Simulation summary

| compound | space group | case | theory | remark | result | lab value |
|---|---|---|---|---|---|---|
| ordered Hf0.75Ti0.25S1.25Se0.75 | Cm | phosphorus on the selenium site (next to 2 Hf and 1 Ti), on 1 of 9 sublattice sites | rVV10 | doubtful: it relaxed to a cell whose proportions differ from the given one's by over 8% | ΔE_sub 1.71 eV | - |
| SnPbSTe | P2_1/m | - | TM | - | orientationally averaged effective hole mass (harmonic average) 0.128 m_e | - |
| AlPd | P2_13 | iron on the aluminum site, on 1 of 16 sublattice sites | hybrid DFT (HSE06) | - | ΔE_sub 1.82 eV | - |
| CrB-type manganese monoboride | - | cobalt on the manganese site, on 1 of 12 sublattice sites | AM05 | - | density of states within about 0.4 eV of the Fermi energy 0.685 states/eV per atom; spin polarization around the Fermi energy 14.69 %; total spin moment per cell 19.27 μ_B; max. atomic spin moment ms 1.731 μ_B | - |
| Ti15TaN8 | Imm2 | - | DFT (PBEsol) | - | density of states within about 0.4 eV of the Fermi energy 0.490 states/eV per atom | - |
| Ta10W8CoRu | I4/mmm | - | SevenNet-l3i5 (machine-learned potential) | - | incompressibility 256 GPa | - |
| ordered In0.5Ga0.5AlS3 | C2/c | neutral sulfur vacancy defect (next to 1 Al, 1 Ga and 1 In), 40-atom cell, chemical potentials of the pure elements | hybrid DFT (HSE06) | doubtful: it includes the strain energy of another functional's geometry | defect formation enthalpy ΔHf 1.93 eV | - |
| Ag2O3 (silver(III) oxide) | Fdd2 | indium on the silver site, 12.5% In-doped | r²SCAN+D4 | - | theoretical max. energy gap near EF 0.428 eV; theoretical energy gap between occupied and unoccupied states 0.428 eV | - |
| PdRu3Sc4 | P4/mmm | neutral ruthenium vacancy defect (site 3 of 3), 32-atom supercell | DFT (PBEsol) | - | density of states within about 0.4 eV of the Fermi energy 0.527 states/eV per atom | - |
| Mn3Ge | I4/mmm | neutral germanium vacancy defect, 32-atom supercell | BLYP | - | density of states within about 0.4 eV of the Fermi energy 0.868 states/eV per atom; spin polarization around the Fermi energy -38.22 %; total spin moment per cell 10.13 μ_B; max. atomic spin moment ms 2.634 μ_B | - |
| Be4NaAs3 | R-3m | neutral beryllium vacancy defect (4-fold site), 32-atom cell, chemical potentials of the pure elements | SCAN | doubtful | defect formation enthalpy ΔHf 0.36 eV | - |
| Al2Ni2Se5 | P-3m1 | free-standing 2D crystal, layer count 1 | r²SCAN+rVV10 | not the ground state; doubtful | ΔHf -0.59 eV per atom | - |
| Nb4O5 | P4_2/nmc | ruthenium on the niobium site, on 1 of 16 sublattice sites | HSE03 | - | density of states within about 0.4 eV of the Fermi energy 0.170 states/eV per atom | - |
| UPTe | I4/mmm | - | DFT (PBEsol) | - | ΔHf -0.72 eV per atom | - |
| SnPtMg2 | P6_3/mmc | - | AM05 | without LO-TO splitting | maximum zone-center phonon frequency (no LO-TO splitting) 314 cm⁻¹ | - |
| NiZr2S4(010) surface | Cm | t_film = 9.1 Å | hybrid DFT (HSE06) | - | theoretical bandgap energy 0.99 eV | - |
| MnWO4 (manganese tungstate) | Cmcm | neutral tungsten interstitial, 36-atom supercell | PBEsol+DMFT | not the ground state | maximum dynamically screened moment of a d shell in the paramagnetic state 4.808 μ_B; largest instantaneous d-shell moment m_inst 4.829 μ_B | - |
| WO3 | Pm-3m | Cu substituting for W, 25% Cu | AM05 | - | theoretical max. energy gap near EF 1.668 eV | WO3 (P21/c): band gap 2.8 eV (n-type) |
| NiSr2Si3 | Pmm2 | copper on the nickel site, on 1 of 4 sublattice sites | vdW-DF3-opt2 | - | density of states within about 0.4 eV of the Fermi energy 0.404 states/eV per atom | - |
| GaKTe2 | C2/m | - | WC | - | density of states within about 0.4 eV of the Fermi energy 0.341 states/eV per atom | - |
| CrB-type scandium monosilicide | - | lead on the scandium site, on 1 of 14 sublattice sites | r²SCAN+SOC | doubtful: it includes the strain energy of another functional's geometry | ΔE_sub 3.79 eV | - |
| ZnPtSr(11-20) surface | P-6m2 | t_film = 6.5 Å | DFT (PBEsol) | - | density of states within about 0.2 eV of the Fermi energy 0.396 states/eV per atom | - |
| VKCl6(110) surface | F-43m | t_film = 10.2 Å | DFT (LDA) | - | ionization potential 7.29 eV | - |
| HfSb2 (hafnium diantimonide) | I4/mcm | zirconium on the hafnium site, on 1 of 8 sublattice sites | PET-MAD-S 1.6 (machine-learned potential) | - | ΔE_sub -0.47 eV | - |